First-principles data

harmonic transition-state theory on rev-vdW-DF2 predicts that the reaction of adsorbed TiBr<sub>4</sub> with adsorbed SiI<sub>3</sub> to adsorbed TiBr<sub>3</sub> and adsorbed SiBrI<sub>3</sub> on Si-terminated TiSi(210) (axes b < c < a) (remark: this method missed its lab check on barriers; an adsorbate has partly split; close to its periodic image, so may depend on the cell's size) has a base-10 logarithm of the per-site forward rate constant in s⁻¹ at 200 °C and unit coverages of 0.2, a base-10 logarithm of the per-site forward rate constant in s⁻¹ at 300 °C and unit coverages of 2.4, a base-10 logarithm of the per-site forward rate constant in s⁻¹ at 400 °C and unit coverages of 3.9 and a log10 of the reverse rate constant in s⁻¹ at 300 °C, per site at unit coverages of 5.8.
HSE06 predicts that Y on Zr's site in monoclinic ZrO2 in P21/c (charge +1, spin 1, about C1 symmetry, nucleus: O with 3 Zr at 2.07 to 2.17 Å, 2.66 Å from the atom with the most spin) (remark: a lower, rearranged state exists) has an atomic p spin population ρ<sub>p</sub> (PAW sphere) of 0.051 electrons.
DD-PBE0 on HSE06 geometries gives a scandium substitutional on silicon paired with a silicon antisite on the carbon site in 4H-silicon carbide (4H polytype, charge 0, spin 1/2, on the quasi-cubic site of C and the quasi-cubic site of Si, about C3v symmetry, nucleus: Sc with 4 C at 2.07 to 2.28 Å and 4 Si at 2.53 to 2.63 Å, part of the defect, 2.53 Å from the atom with the most spin) (remark: not checked against measurements) an eQV_zz/h at the ⁴⁵Sc nucleus of -28.5 MHz.
HSE06 gives a boron substitutional on silicon paired with a fluorine substitutional on oxygen in sinoite (disilicon dinitride oxide) (energetically preferred configuration in each charge state) (remark: not checked against measurements) a formation energy relative to the unstrained crystal at -1.5% hydrostatic volume strain, defect charge 0 of -36 meV, a formation energy relative to the unstrained crystal at +1.5% hydrostatic volume strain, defect charge 0 of 36 meV, a formation enthalpy change of the defect in charge state 0 with -2% equibiaxial strain in the (001) plane of 44 meV, a formation enthalpy change of the defect in charge state 0 with +2% equibiaxial strain in the (001) plane of -94 meV, a formation energy change ΔE<sub>form</sub> of the defect in charge state 0 (uniaxial stress ∥ [100], -1% strain) of 59 meV and a formation energy change ΔE<sub>form</sub> of the defect in charge state 0 (uniaxial stress ∥ [100], +1% strain) of -70 meV.
r2SCAN+rVV10 on rescaled rev-vdW-DF2 geometries predicts that Ir_Al in Al<sub>3</sub>Ti(110) (Al-terminated, top-plane site) (remark: the same calculation in rev-vdW-DF2 missed its lab check on pure metals) has an energy to replace one aluminum atom with iridium using the elemental solids as reservoirs of -0.11 eV and a seg. energy (ref. like site at depth 5.4 Å, negative favors this site) of 0.38 eV.
r2SCAN predicts that an ordered alloy with Ca on 1 of 16 W sites in W in Im-3m (neutral W15Ca cell of symmetry Pm-3m, in tension along [100], other stresses relaxed) has a volumetric strain at a tensile strain of 15% of 5.4 % and a volumetric strain at a tensile strain of 17.5% of 5.8 %.
RPBE + a Boltzmann size-effect model gives TiRuP in P-62m ((0001) top surface, current along [11-20], single crystal with fully diffuse surfaces) (remark: not checked against measurements; its bulk resistivity comes from a calculation that missed its lab check; the phonons aren't converged; the lattice has imaginary phonons at 295 K in one or more functionals; the mean free path is too short for Boltzmann transport to be reliable) a ρ<sub>film</sub> (5 nm, 295 K) of 837 micro-ohm cm, a ρ<sub>film</sub> (10 nm, 295 K) of 818 micro-ohm cm and a ρ<sub>film</sub> (20 nm, 295 K) of 808 micro-ohm cm.
r2SCAN-D4//ωB97X-D3(BJ) gives the product complex of the gas-phase silylation TaCp(CO)4 + SiH4 → Ta(SiH3)(CO)4 + CpH (singlet) (remark: not checked against measurements) a H(298 K) − ΣH(free reactants, 298 K) of 109.4 kJ mol⁻¹.
HSE06 predicts that V_O near the a-HfO<sub>2</sub>/a-In<sub>2</sub>O<sub>3</sub> interface (at a depth of 4.1 Å in amorphous HfO<sub>2</sub> from interface 1, 4-fold coordinated by Hf) (remark: one site in one model; one charge is only metastable; the defect moves or rebonds away from this site; a lower structure may be missing; this method missed its lab check) has a trap energy E<sub>T</sub> − E<sub>V</sub> for the +2/0 transition, with respect to the a-In<sub>2</sub>O<sub>3</sub> valence band of 4.20 eV, a depth of the (+2/0) defect level below the conduction band edge of amorphous In<sub>2</sub>O<sub>3</sub> of -2.17 eV, a trap energy E<sub>T</sub> − E<sub>V</sub> for the +2/0 transition, with respect to the a-HfO<sub>2</sub> valence band of 4.47 eV and a depth of the (+2/0) defect level below the conduction band edge of amorphous HfO<sub>2</sub> of 1.08 eV.
harmonic transition-state theory on r2SCAN+rVV10//rev-vdW-DF2 predicts that the formation of CH<sub>3</sub>* and OH* from CH<sub>3</sub>OH* on molybdenum (110) precovered with CH<sub>2</sub>CHCH<sub>2</sub> at an areal density of 2.7 × 10¹⁴ cm⁻² (surface cell area 1.12 nm²) (remark: the same calculation in rev-vdW-DF2 missed its lab check on clean surfaces' barriers; only an estimate, as no saddle converged) has a log10 of the forward rate constant in s⁻¹ at 200 °C of 7.1, a log10 of the forward rate constant in s⁻¹ at 300 °C of 8.4, a log10 of the forward rate constant in s⁻¹ at 400 °C of 9.3 and a log10 of the reverse rate constant in s⁻¹ at 300 °C, per site at unit coverages of -9.0.
PW6B95-D3(BJ)//ωB97X-D3(BJ) gives the gas-phase protolysis Pt(MeCp)(CH3)3 + (CH3)2NNH2 → Pt(CH3N(CH3)NH)(MeCp)(CH3)2 + CH4 (remark: the same calculation in ωB97M-V missed its lab check on transition metals' reaction enthalpies) a heat of reaction ΔH at 298 K of 1.8 kJ mol⁻¹.
r2SCAN predicts that a Ga vacancy near the SiO<sub>2</sub> interface on both polar faces of Al<sub>0.25</sub>Ga<sub>0.75</sub>N (IF 1, metal-face (0001) Al<sub>0.25</sub>Ga<sub>0.75</sub>N against SiO<sub>2</sub>, depth 5.8 Å in Al<sub>0.25</sub>Ga<sub>0.75</sub>N, NN: 4 N) (remark: one site in one model; one charge is only metastable; the defect moves or rebonds away from this site; not converged with the cell's size; an unsure charge correction; the same calculation in HSE06 missed its lab check) has a (+4/+3) charge transition level above the VBM of Al<sub>0.25</sub>Ga<sub>0.75</sub>N of -0.23 eV.
HSE06 on r2SCAN geometries predicts that an O atom (bonded to 3 In and 1 Zn; 3.89 Å from the defect) at an O vacancy holding one H (charge -1; as H on metal; the missing O was bonded to 1 In, 1 Ga and 1 Zn; nearest metals Ga at 1.7 Å, In at 2.2 Å, Zn at 2.4 Å, Zn at 3.1 Å and Zn at 3.2 Å) in amorphous indium gallium zinc oxide with an atomic ratio of In:Ga:Zn = 1:1:2 (remark: such values missed their lab check; a learned potential made the glass; it may ionize in a larger cell; metals trap two of the electrons, and in HSE06 such forms are almost never as stable as charge +1) has a ¹⁷O quadrupolar coupling constant C_Q of 2.79 MHz.
r2SCAN+rVV10 predicts that the etch step *NH2 + *NH → *N + NH3(g) (NH3 forming from NH2 and a neighbouring NH; once the site has reacted with 3 HBr) on bare AlN(10-10) slab (0.93 nm² surface cell) (remark: not checked against measurements; a better way to the gas may need less) has a desorption energy of the gas-phase product of 1.59 eV.
DD-r2SCAN gives an indium substitutional on hafnium in o-hafnium oxide in Pca2<sub>1</sub>, no. 29 (spin-polarized, total moment 0 μB at charge state -1 and 1 μB at charge state -2) (remark: one charge is never the lowest (negative U); from an extrapolated curve; such values missed their lab check) a reorganization energy in charge state -2, from the optimized geometry of charge state -1 of 0.93 eV and a Huang-Rhys parameter for charge state -2, from the relaxed geometry of charge state -1 of 23.
rev-vdW-DF2 gives Rh(CH<sub>2</sub>CHCH<sub>2</sub>)(CO)<sub>2</sub>(ads) → Rh(CH<sub>2</sub>CHCH<sub>2</sub>)(CO)(ads) + CO(ads) on H-covered Rh(211), initial H coverage 11.2 atoms nm⁻² (surface cell area 1.07 nm²) (remark: this method missed its lab check on clean surfaces' barriers) an activation barrier relative to the adsorbed reactant of 0.21 eV and a saddle-point energy with respect to the gaseous reactant of -3.13 eV.